First-principles data

According to r²SCAN, rock-salt SnAs in Fm-3m (remark: not checked against measurements) has a fraction of the total Fermi surface area in closed electron pockets of 100 %.

According to r²SCAN, Li in Im-3m (remark: not checked against measurements) has a fraction of the total Fermi surface area in closed electron pockets of 100 %.